First-principles data

r2SCAN predicts that Ta in the Σ5 (001) twist grain boundary of FCC Cu (Γ = 1/0.64 atoms/nm²) (remark: only its sign was checked against measurements) has a Rice-Wang embrittlement energy per solute atom, signed negative for embrittlers and positive for cohesion enhancers, solute at its lowest-energy site on either fracture surface of 0.32 eV and a segregation-induced change in ideal work of fracture per unit area, solute at its most stable site on either fracture surface of 0.08 J m-2. r2SCAN gives Re at the coincidence-lattice interface between Cu(111) and Si-terminated 3C-SiC(111) (1 solute per 0.72 nm², 13:9 surface unit cell match, twist angle 13.9°, SiC strain -1.4% and -1.4%) (remark: this method missed its lab check; an idealized interface, with no sites tried inside the SiC; the conductor would break within itself first; includes a transfer of charge that parted faces wouldn't have) a solute-induced change in the work of separation per solute atom in the Rice-Wang model, solute on the SiC side after fracture (negative = embrittling) of 1.10 eV and a change in interfacial work of separation ΔW_sep per area, solute on the SiC side after fracture of 0.24 J m-2. r2SCAN gives Na at the Σ5 (310)[001] symmetric tilt grain boundary in bcc Mo (one solute atom per 0.78 nm²) (remark: only its sign was checked against measurements) a Rice-Wang embrittlement energy per solute atom, signed negative for embrittlers and positive for cohesion enhancers, solute at its lowest-energy site on either fracture surface of -3.51 eV and a segregation-induced change in ideal work of fracture per unit area, solute at its most stable site on either fracture surface of -0.72 J m-2. r2SCAN gives Co-segregated Ir(111)/Ti(0001) coincidence interface (one solute atom per 1.02 nm², with Ti strained 2.7% and 2.7% to fit a 16:13 surface-cell match at 13.9° rotation) (remark: this method missed its lab check; an idealized interface, with no sites tried inside the Ti; the interface's composition is only metastable; a lower structure may exist; the conductor would break within itself first) a Rice-Wang embrittlement energy per solute atom, signed negative for embrittlers and positive for cohesion enhancers, solute ending up on the Ti fracture surface of 0.24 eV and a Δ(2γ_int), solute on the Ti fracture surface of 0.04 J m-2. r2SCAN gives Mg replacing Si at the coincidence-lattice interface between Si-terminated CoSi2(111) and Ta-terminated TaN(0001) in the WC structure (1 solute per 0.86 nm², 7:12 surface unit cell match, twist angle 10.9°, TaN strain -2.2% and -2.2%) (remark: this method missed its lab check; an idealized interface, with no sites tried inside the TaN; the conductor would break within itself first) a solute-induced change in the work of separation per solute atom in the Rice-Wang model, solute on the CoSi2 side after fracture (negative = embrittling) of -0.21 eV and a change in interfacial work of separation ΔW_sep per area, solute on the CoSi2 side after fracture of -0.04 J m-2. r2SCAN predicts that Sn at the coincidence interface of Ru(0001) with N-terminated TiN(111) (one solute atom per 1.01 nm², matched at 16:13 surface cells, rotated by 13.9°, TiN strained by 0.3% and 0.3%) (remark: this method missed its lab check; an idealized interface, with no sites tried inside the TiN) has a Rice-Wang embrittlement energy per solute atom, signed negative for embrittlers and positive for cohesion enhancers, solute ending up on the Ru fracture surface of -2.17 eV and a Δ(2γ_int), solute on the Ru fracture surface of -0.34 J m-2. r2SCAN gives Mo-for-Si substitution at the (011) twin interface in MnP-type NiSi (Γ = 1/0.66 atoms/nm²) (remark: not checked against measurements) a Rice-Wang embrittlement energy per solute atom, signed negative for embrittlers and positive for cohesion enhancers, solute at its lowest-energy site on either fracture surface of -0.50 eV, a segregation-induced change in ideal work of fracture per unit area, solute at its most stable site on either fracture surface of -0.12 J m-2 and an E_seg^FS (substitutional in bulk NiSi → lowest-energy site on either fracture surface, negative = bound) of -0.51 eV. r2SCAN gives magnesium at the Σ9 (221)[1-10] symmetric tilt grain boundary in fcc iridium (Γ = 1/0.89 atoms/nm²) (remark: only its sign was checked against measurements) a Rice-Wang embrittlement energy per solute atom, signed negative for embrittlers and positive for cohesion enhancers, solute at its lowest-energy site on either fracture surface of -1.02 eV and a segregation-induced change in ideal work of fracture per unit area, solute at its most stable site on either fracture surface of -0.18 J m-2. PBEsol predicts that Ni-segregated Cu(111)/Ti(0001) coincidence interface (one solute atom per 0.66 nm², with Ti strained -0.6% and -0.6% to fit a 4:3 surface-cell match at 30° rotation) (remark: the same calculation in r2SCAN missed its lab check; an idealized interface, with no sites tried inside the Ti; the conductor would break within itself first) has a Rice-Wang embrittlement energy per solute atom, signed negative for embrittlers and positive for cohesion enhancers, solute ending up on the Cu fracture surface of 0.32 eV. r2SCAN gives the Σ5 (310)[001] symmetric tilt CSL boundary in L1₂ Al3Sc with Sc substituted by Zn (Γ = 1/1.06 atoms/nm²) (remark: not checked against measurements) a Rice-Wang embrittlement energy per solute atom, signed negative for embrittlers and positive for cohesion enhancers, solute at its lowest-energy site on either fracture surface of -0.49 eV, a segregation-induced change in ideal work of fracture per unit area, solute at its most stable site on either fracture surface of -0.07 J m-2 and an E_seg^FS (substitutional in bulk Al3Sc → lowest-energy site on either fracture surface, negative = bound) of -1.52 eV. RPBE gives Cr at the Mo(110)/TaN(0001) coincidence interface with Ta-terminated WC-type TaN (1 solute per 1.05 nm², 15:14 surface unit cell match, twist angle 0.4°, TaN strain 1.4% and -0.7%) (remark: the same calculation in r2SCAN missed its lab check; an idealized interface, with no sites tried inside the TaN) a solute-induced change in the work of separation per solute atom in the Rice-Wang model, solute on the TaN side after fracture (negative = embrittling) of 0.21 eV. PBEsol predicts that Mo substituting for Ru at the coincidence interface of RuAl(110) with O-terminated α-quartz SiO2(0001) (one solute atom per 1.26 nm², matched at 10:6 surface cells, rotated by 0°, SiO2 strained by 1.1% and -1%) (remark: the same calculation in r2SCAN missed its lab check; an idealized interface, with no sites tried inside the SiO2; the partner has distorted; the interface was relaxed in a higher electronic state; the conductor would break within itself first; the fracture surfaces are metastable; the bare oxygen-rich face may have a lower form) has a solute-induced change in the work of separation per solute atom in the Rice-Wang model, solute on the RuAl side after fracture (negative = embrittling) of 0.24 eV. r2SCAN gives Co segregated to the coincidence interface between Cu(111) and Al-terminated wurtzite AlN(0001) (1 solute per 0.72 nm², 13:9 surface unit cell match, twist angle 13.9°, AlN strain -2.2% and -2.2%) (remark: this method missed its lab check; an idealized interface, with no sites tried inside the AlN; the host has moments that may be an artifact; the conductor would break within itself first) a Rice-Wang embrittlement energy per solute atom, signed negative for embrittlers and positive for cohesion enhancers, solute ending up on the Cu fracture surface of 0.03 eV and a Δ(2γ_int), solute on the Cu fracture surface of 0.01 J m-2. r2SCAN predicts that B in an interstitial site at the Si-terminated 3C-SiC(111)/Si-terminated CoSi2(111) coincidence boundary (1 solute per 1.10 nm², 9:13 surface unit cell match, twist angle 13.9°, SiC strain 1.5% and 1.5%) (remark: this method missed its lab check; an idealized interface, with no sites tried inside the SiC; it's nearly two separate defects in one place; on the faces it's nearly two separate defects) has a solute-induced change in the work of separation per solute atom in the Rice-Wang model, solute on the CoSi2 side after fracture (negative = embrittling) of 0.44 eV and a change in interfacial work of separation ΔW_sep per area, solute on the CoSi2 side after fracture of 0.06 J m-2. r2SCAN predicts that Ru at the coincidence boundary between Ir (111) and TiN (001) (1 solute per 1.02 nm², 16:11 surface unit cell match, twist angle 4.3°, TiN strain 3.6% and 0.3%) (remark: this method missed its lab check; an idealized interface, with no sites tried inside the TiN) has a Rice-Wang embrittlement energy per solute atom, signed negative for embrittlers and positive for cohesion enhancers, solute ending up on the Ir fracture surface of -0.11 eV and a Δ(2γ_int), solute on the Ir fracture surface of -0.02 J m-2. PBEsol gives Al substituting for Ni at the coincidence interface of Si-terminated NiSi2(111) with Ta-terminated WC-type TaN(0001) (one solute atom per 0.88 nm², matched at 7:12 surface cells, rotated by 10.9°, TaN strained by -1% and -1%) (remark: the same calculation in r2SCAN missed its lab check; an idealized interface, with no sites tried inside the TaN; the conductor would break within itself first) a solute-induced change in the work of separation per solute atom in the Rice-Wang model, solute on the TaN side after fracture (negative = embrittling) of 0.64 eV.